DFT results

Formula & Symmetry & System & Functional & Remark & Surface energy per unit area [J m-2] & experimental value \\
\hline
MnP-type WP & Pnma & (010) surface, 8.1 Å film & HSE06 & doubtful: it includes the strain energy of another functional's geometry & 2.33 & - \\
Al2Mg3Pd4 (10-10) surface & P-3m1 & 11.3 Å film & GGA-PBEsol & - & 1.50 & - \\
rock-salt AsIn (001) surface & - & 11.3 Å film & HSE06 & doubtful: it includes the strain energy of another functional's geometry & 0.31 & AsIn (F-43m): surface energy 0.43 J/m² (single crystal, (110) face, indentation) \\
Cl2KTl (110) surface & Fm-3m & 5.3 Å film & r²SCAN & - & 0.18 & - \\
CuNb2 (001) surface & P4/nmm & 9.0 Å film & N12 & doubtful: it includes the strain energy of another functional's geometry & 3.04 & - \\
InMgPt (110) surface & I4mm & 14.7 Å film & WC & doubtful: it includes the strain energy of another functional's geometry & 0.82 & - \\
GeYZr (100) surface & I4/mmm & 8.2 Å film & HSE06 & doubtful: it includes the strain energy of another functional's geometry & 1.53 & - \\
Pb5STe4 & C2/m & (010) surface, 4.5 Å film & HSE06 & - & 0.17 & - \\